First-principles data

* Ti3NbAl2 in P-3m1: r2SCAN Vzz at the Nb nucleus 4.05 ×10²¹ V/m², EFG asymmetry (Nb) 0.00, magnitude of CQ(Nb) 31.3 MHz, highest ν_NQR(Nb) 5.22 MHz, Vzz at the Al nucleus 0.71 ×10²¹ V/m², EFG asymmetry (Al) 0.00